r²SCAN+rVV10 gives C20H20Br4O8 (P-1) an electrons per atom (filled shells, Br 4p) of 5.1 and a band centre from the valence band top (filled shells, Br 4p) of -1.88 eV.
DFT-r2SCAN predicts that AlInCa2O5 (Cmc2_1) has an electrons per atom (filled shells, In 5s) of 0.6, a band centre from the valence band top (filled shells, In 5s) of -4.78 eV, an electrons per atom (filled shells, In 5p) of 0.8, a band centre from the valence band top (filled shells, In 5p) of -2.85 eV, an electrons per atom (filled shells, Al 3p) of 0.7 and a band centre from the valence band top (filled shells, Al 3p) of -3.36 eV.
DFT-r2SCAN predicts that ZnAuNbTi (Pmmm) has an electrons per atom (filled shells, Ti 3d) of 2.9, a band centre from the Fermi level (filled shells, Ti 3d) of -1.57 eV, an electrons per atom (filled shells, Nb 4d) of 4.7, a band centre from the Fermi level (filled shells, Nb 4d) of -1.79 eV, an electrons per atom (filled shells, Au 5d) of 9.5 and a band centre from the Fermi level (filled shells, Au 5d) of -5.37 eV.
DFT-r2SCAN gives CoFeCrSi (F-43m) an electrons per atom (filled shells, Si 3p) of 3.1 and a band centre from the Fermi level (filled shells, Si 3p) of -4.79 eV.
DFT-r2SCAN predicts that AlGaAu6Ba2 (C2/m) has an electrons per atom (filled shells, Ba 5p) of 6.0, a band centre from the Fermi level (filled shells, Ba 5p) of -14.13 eV, an electrons per atom (filled shells, Au 5d) of 9.7, a band centre from the Fermi level (filled shells, Au 5d) of -4.68 eV, an electrons per atom (filled shells, Ga 4s) of 1.4 and a band centre from the Fermi level (filled shells, Ga 4s) of -7.13 eV.
DFT-r2SCAN gives Y2ScIn (P4/mmm) an electrons per atom (filled shells, In 5p) of 2.7 and a band centre from the Fermi level (filled shells, In 5p) of -1.73 eV.
r²SCAN+rVV10 gives C16H30N4O2S2 (P-1) an electrons per atom (filled shells, N 2p) of 3.4, a band centre from the valence band top (filled shells, N 2p) of -5.91 eV, an electrons per atom (filled shells, S 3p) of 4.4 and a band centre from the valence band top (filled shells, S 3p) of -1.19 eV.
r²SCAN+rVV10 gives Pt3Cu3Te8 (R-3m) an electrons per atom (filled shells, Cu 3d) of 9.7, a band centre from the Fermi level (filled shells, Cu 3d) of -3.04 eV, an electrons per atom (filled shells, Pt 5d) of 8.8, a band centre from the Fermi level (filled shells, Pt 5d) of -4.31 eV, an electrons per atom (filled shells, Te 5s) of 1.8 and a band centre from the Fermi level (filled shells, Te 5s) of -11.98 eV.
DFT-r2SCAN gives Y3Mg4Ag (P4/mmm) an electrons per atom (filled shells, Y 4d) of 2.5, a band centre from the Fermi level (filled shells, Y 4d) of -1.09 eV, an electrons per atom (filled shells, Ag 4d) of 9.9 and a band centre from the Fermi level (filled shells, Ag 4d) of -4.97 eV.
DFT-r2SCAN gives MgSn2O10P2 (Fdd2) an electrons per atom (filled shells, Sn 5s) of 0.7, a band centre from the valence band top (filled shells, Sn 5s) of -7.13 eV, an electrons per atom (filled shells, Sn 5p) of 0.9, a band centre from the valence band top (filled shells, Sn 5p) of -4.60 eV, an electrons per atom (filled shells, P 3p) of 1.0 and a band centre from the valence band top (filled shells, P 3p) of -4.96 eV.
r²SCAN+rVV10 predicts that InPbCl3 (R-3) has an electrons per atom (filled shells, Cl 3p) of 5.4 and a band centre from the valence band top (filled shells, Cl 3p) of -2.93 eV.
r²SCAN+U+rVV10 predicts that VO(SO4)·6H2O (P-1) has an electrons per atom (filled shells, V 3d) of 3.0, a band centre from the valence band top (filled shells, V 3d) of -2.91 eV, an electrons per atom (filled shells, H 1s) of 0.4, a band centre from the valence band top (filled shells, H 1s) of -8.16 eV, an electrons per atom (filled shells, S 3p) of 1.2 and a band centre from the valence band top (filled shells, S 3p) of -6.86 eV.